PW91 run on PtPdSe₂S₂, nanosheet, +1.5% uniaxial strain along a shortest lattice vector (remark: doubtful) finished: CBM depth below vacuum = 4.6 eV
DFT-PBE run on HfSSe, nanosheet finished: CBM depth below vacuum = 5.0 eV
HSE06@PBE run on MoSe₂ (molybdenum selenide), nanosheet finished: CBM depth below vacuum = 3.5 eV
DFT-PBEsol run on PbS (lead sulfide), nanosheet finished: CBM depth below vacuum = 2.9 eV